Q: What does HSE06 give for the Nb vacancy in Nb₃AgO₈ [Ibam, no. 72] (8j site at (0.25, 0.23, 0))?
A: The (-/3-) level relative to the valence band maximum is 1.46 eV, the (-/3-) level's depth below the conduction band minimum is 1.58 eV, the (3-/5-) level relative to the valence band maximum is 1.60 eV and the (3-/5-) level's depth below the conduction band minimum is 1.44 eV.

Task: estimate the r2SCAN+rVV10 with HSE06 band edges result for the Se vacancy in ordered Mg₀.₂₅Hg₀.₂₅Zn₀.₅Se [I-42m, no. 121].
Answer: (2+/0) level relative to the valence band maximum 0.68 eV and (2+/0) level's depth below the conduction band minimum 1.30 eV

Q: What does r2SCAN+rVV10 with HSE06 band edges give for a C dopant on an O site in Te₂SO₇ [Pmn2₁, no. 31] (2a position with (x, y, z) = (0, 0.36, 0.22)) (remark: The perfect crystal gains by a distortion that a defect or a carrier set off in another calculation, so it is probably unstable at 0 K, and these numbers are for the undistorted form)?
A: The (-/2-) level relative to the valence band maximum is 2.43 eV and the (-/2-) level's depth below the conduction band minimum is 2.02 eV.

Task: estimate the r2SCAN with HSE06 band edges result for Se vacancy in Mg5SeS4 [I4/mmm] (remark: further charges may be stable).
Answer: (2+/+) level relative to the valence band maximum 1.93 eV, (2+/+) level's depth below the conduction band minimum 1.59 eV, (+/0) level relative to the valence band maximum 2.34 eV and (+/0) level's depth below the conduction band minimum 1.17 eV

Q: What does r2SCAN+rVV10 with HSE06 band edges give for Fe on Cu's site in Cu2InAlTe4 [I-4] (site 2c at 0 0.5 0.25)?
A: The (+/0) level relative to the valence band maximum is 0.62 eV and the (+/0) level's depth below the conduction band minimum is 0.93 eV.

Q: What does HSE06 give for the Cu interstitial in open-framework elemental silicon (Si24)?
A: The (+/0) level relative to the valence band maximum is 1.00 eV and the (+/0) level's depth below the conduction band minimum is 0.03 eV.
Experimentally, Si (Fd-3m) has a defect level below the conduction band of 0.15 eV (for Cu, donor, interstitial Cu).

Q: What does HSE06 give for N vacancy in Ag3NSeO3 [R3c]?
A: The (+/0) level relative to the valence band maximum is 1.06 eV, the (+/0) level's depth below the conduction band minimum is 0.79 eV, the (0/-) level relative to the valence band maximum is 1.40 eV and the (0/-) level's depth below the conduction band minimum is 0.45 eV.

Task: estimate the HSE06 result for F on O's site in RbZr2(PO4)3 [R-3c] (site 36f at 0.05 0.21 0.2).
Answer: (+/-) level relative to the valence band maximum 4.36 eV and (+/-) level's depth below the conduction band minimum 1.97 eV

Q: What does r2SCAN with HSE06 band edges give for Si on Be's site in Be2Si2As3P [C2] (remark: further charges may be stable)?
A: The (2+/+) level relative to the valence band maximum is 1.39 eV, the (2+/+) level's depth below the conduction band minimum is 0.21 eV, the (+/0) level relative to the valence band maximum is 1.43 eV and the (+/0) level's depth below the conduction band minimum is 0.17 eV.

Task: estimate the r2SCAN with HSE06 band edges result for the Hg vacancy in SnHgCu₂S₄ [I-42m, no. 121] (remark: further charges may be stable).
Answer: (0/-) level relative to the valence band maximum 0.03 eV, (0/-) level's depth below the conduction band minimum 0.66 eV, (-/2-) level relative to the valence band maximum 0.14 eV and (-/2-) level's depth below the conduction band minimum 0.55 eV

Q: What does r2SCAN with HSE06 band edges give for a Mg dopant on an In site in ordered In₀.₁₂₅Ga₀.₈₇₅As [F-43m, no. 216]?
A: The (0/-) level relative to the valence band maximum is 0.03 eV and the (0/-) level's depth below the conduction band minimum is 1.02 eV.

Q: What does HSE06 give for interstitial Cu in PdSe [P42/mbc]?
A: The (+/0) level relative to the valence band maximum is 0.91 eV and the (+/0) level's depth below the conduction band minimum is 0.01 eV.

Q: What does DD-RSH-CAM give for a Cd-on-Er antisite in CdErCsTe₃ [Cmcm, no. 63] (remark: further charges may be stable; 4f levels left out)?
A: The (+/0) level relative to the valence band maximum is 0.39 eV, the (+/0) level's depth below the conduction band minimum is 2.16 eV, the (0/-) level relative to the valence band maximum is 0.41 eV and the (0/-) level's depth below the conduction band minimum is 2.15 eV.

Q: What does DD-RSH-CAM give for a N dopant on a S site in SnZnCu₂Se₃S [P1, no. 1]?
A: The (0/-) level relative to the valence band maximum is 0.74 eV and the (0/-) level's depth below the conduction band minimum is 0.46 eV.

Q: What does r2SCAN with HSE06 band edges give for a N dopant on a Ge site in ordered Ge₀.₁₂₅Si₀.₈₇₅ [P-43m, no. 215]?
A: The (+/0) level relative to the valence band maximum is 0.77 eV, the (+/0) level's depth below the conduction band minimum is 0.19 eV, the (0/-) level relative to the valence band maximum is 0.81 eV and the (0/-) level's depth below the conduction band minimum is 0.16 eV.

Q: What does r2SCAN with HSE06 band edges give for the Hg vacancy in ordered Mg₀.₂₅Hg₀.₂₅Zn₀.₅S [I-42m, no. 121] (remark: further charges may be stable)?
A: The (2+/0) level relative to the valence band maximum is 0.61 eV, the (2+/0) level's depth below the conduction band minimum is 2.07 eV, the (-/2-) level relative to the valence band maximum is 1.33 eV and the (-/2-) level's depth below the conduction band minimum is 1.34 eV.